RPBE run on Zr16Ge16Sb5As2Te9(010) surface [P2, monoclinic], slab: large finished: DFT (RPBE) adsorption energy for H* = -0.11 eV, RPBE E_ad(OH) = 0.27 eV, RPBE adsorption energy of H relative to that of OH = -0.37 eV
r2SCAN+rVV10 run on K2Ca3Pt9P7 (potassium calcium platinum phosphide) [P-6, hexagonal] finished: volumetric mass density = 10.04 g/cc, atomization energy per atom = 4.96 eV atom⁻¹, DOS at E_F = 0.463 per eV per atom
r2SCAN+D4 run on BiRh2Te3 (bismuth rhodium telluride) [P-3m1, trigonal] finished: compression modulus = 60 GPa
DFT-r2SCAN run on MoRe7Al4 intermetallic [P4mm, tetragonal] finished: mean energy for a set of vacant lattice sites = 1.36 eV
DFT-r2SCAN run on Zr2Si2TeSe [P4mm, tetragonal] finished: compression modulus = 52 GPa
derived from a search for surface states (r2SCAN) run on strontium monohydrogen phosphate [P212121, orthorhombic] finished: bulk bandgap retention at the surface with a semilocal functional = 91 %
DFT-HSE06 run on aluminium antimonate [P-421m, tetragonal] finished: calculated lowest direct bandgap = 3.72 eV, calculated band gap with SOC = 3.73 eV
DFT-r2SCAN run on cubic Laves phase SrAl2 finished: net magnetization = 0.0 Bohr magnetons per atom
DFT-r2SCAN run on Pb15Zr16PoO48 [P1, triclinic] finished: E_form = -2.7 eV atom⁻¹
DFT-r2SCAN run on ordered Ta0.5Nb0.5 [P42/mmc, tetragonal] finished: decomposition energy (negative if stable) = 51 meV per atom, DOS at E_F = 0.96 per eV per atom
DFT-r2SCAN run on Pd16B3 (palladium boride) [C2/c, monoclinic], (001) facet (remark: on the Pd4B side of (001), C next to Pd, O to B, at a higher saddle than the lowest, with the bond at 1.74 Å) finished: r²SCAN transition state energy for dissociative chemisorption of CO2 = 0.62 eV
DFT-r2SCAN run on BaCu2O4 (barium copper oxide) [P2/m, monoclinic] finished: calculated energy band gap = 1.1 eV